How well do first-principles methods describe Sr3Y(BO3)3 (R-3)?

Lattice thermal conductivity at 300 K
- calculated, DFT-r2SCAN: 1.1 W/(m K)
- measured: 1.4 W/(m K) (thermal conductivity, undoped host)